Computed values

crystal	symmetry	theory	remark	ΔH_mix relative to InSnBi (F-43m) and InSnSb (F-43m) [meV atom⁻¹]
BiSn2In2Sb	P-4m2, No. 115	DFT (LDA)	doubtful: it includes the strain energy of another functional's geometry	-1.021